Simulation summary

Mg₃PAs (Pmm2, orthorhombic) | PW91 | theoretical minimum vertical band gap 1.250 eV
4H-ZnS (P6₃mc, hexagonal), +1.5% biaxial strain in the (0001) plane, other dimensions held | r2SCANh | theoretical minimum vertical band gap 3.375 eV; vs lab value: unstrained ZnS (4H, P63mc): band gap = 3.85 eV